hydrogenated amorphous Si network (H<sub>12</sub>Si<sub>108</sub>) in which 10% of the atoms are H, reaction Si-H + CH3OH → Si-OCH3 + H2 of one molecule with one Si-H bond, at one 1.5 Å bond picked as typical, with the attacked Si bonded to H at 1.50, Si at 2.33, Si at 2.35 and Si at 2.48 Å, and the leaving H to 1 Si, at the transition state by r²SCAN+rVV10 (remark: a learned potential made the glass; other bonds change too; the highest of 2 saddles) => imaginary vibrational frequency with the remaining glass atoms frozen 333 cm-1, Si···H separation of the attacked centre and the leaving atom 2.09 Å, distance of the molecule's oxygen atom from the attacked silicon atom 1.94 Å, distance d(O–H) between the molecule's O and the H being transferred 0.99 Å, separation between the leaving and transferred hydrogen atoms 2.50 Å
amorphous hydrogenated silicon carbide (a-SiC:H) containing 42 at.% hydrogen (Si<sub>40</sub>C<sub>44</sub>H<sub>60</sub> model), reaction Si-CH3 + HBr → Si-Br + CH4 of one molecule with one Si-CH3 bond, site: 1.86 Å Si–C bond (typical), attacked Si CN 4 (C), leaving C with 3 H and 1 Si neighbours at 107°, 113° and 114° to the bond, transition state by r²SCAN+rVV10 (remark: the glass is a bond-switching model; the highest of 2 saddles) => imaginary vibrational frequency with the remaining glass atoms frozen 62 cm-1, Si···C separation of the attacked centre and the leaving atom 3.19 Å, distance of the molecule's bromine atom from the attacked silicon atom 3.51 Å, distance d(Br–H) between the molecule's Br and the H being transferred 2.62 Å, interatomic distance between the departing C and the migrating H 1.08 Å
bridged organosilica glass (SiCOH) with 25% CH<sub>2</sub> and 75% O bridges (simulated as Si<sub>32</sub>C<sub>16</sub>O<sub>48</sub>H<sub>32</sub>), reaction Si-C + CH3OH → Si-OCH3 + H-C of one molecule with one Si-C bond, one representative 1.88 Å Si–C bond, first shell of attacked Si: 2 O + 2 C, of leaving C: 2 H + 2 Si at 107°, 108° and 118° from the bond, values at the reaction saddle point by r²SCAN+rVV10 (remark: the glass is a bond-switching model) => imaginary vibrational frequency with the remaining glass atoms frozen 1045 cm-1, Si···C separation of the attacked centre and the leaving atom 2.18 Å, distance of the molecule's oxygen atom from the attacked silicon atom 1.86 Å, distance d(O–H) between the molecule's O and the H being transferred 1.19 Å, interatomic distance between the departing C and the migrating H 1.36 Å